First-principles data

## LaScO4 [Cm]
PBEsol results
atomic volume: 13 Å3/atom